Computed values

Ba₂Mn₂Bi₂O [P6₃/mmc, #194] / r2SCAN+rVV10 / hole effective mass in the ab plane 0.47 m_0 / c-axis hole effective mass 4.9 m_0
Cs₆US₆ [R3̄, #148] / r2SCAN+rVV10 / hole effective mass in the ab plane 2.4 m_0 / c-axis hole effective mass 3.6 m_0
LaAgTe₂ [P2₁/c, #14] / r2SCAN+rVV10 / hole effective mass at 4° from [101] 0.16 m_0 / hole effective mass at 8° from [101̄] 0.84 m_0 / b-axis hole mass m_h,b 1.2 m_0
arsenic dioxide [P1̄, #2] / r2SCAN+rVV10 / hole effective mass at 16° from the normal to the ab plane 1.7 m_0 / hole effective mass at 19° from the b axis 2.2 m_0 / m_h* (19° from a*) 4.5 m_0
KCuZrF₇ [Cmcm, #63] / DFT-r2SCAN / c-axis hole effective mass 23 m_0
Cs₂SnW₃O₁₂ [C2, #5] / DFT-r2SCAN / hole effective mass at 4° from [101̄] 4.0 m_0 / b-axis hole mass m_h,b 7.5 m_0 / hole effective mass at 24° from the normal to the ab plane 7.8 m_0
Ba₃Sc₂S₆ [I4/mmm, #139] / r2SCAN+rVV10 / hole effective mass in the ab plane 0.44 m_0
AuInS₂ [P2/c, #13] / DFT-r2SCAN / hole effective mass at 10° from the normal to the ab plane 0.27 m_0 / b-axis hole mass m_h,b 1.2 m_0 / m_h at 10° to [100] 1.6 m_0